Simulation summary

Task: estimate the PBE result for GaAlSb2 (space group Cm).
Answer: formation energy per atom -0.16 eV/atom

Task: estimate the rev-vdW-DF2 result for a two-dimensional structure of Bi1 S4 Sb1 Sn1 (space group R3m) (1 layer).
Answer: cleavage energy 0.30 J m-2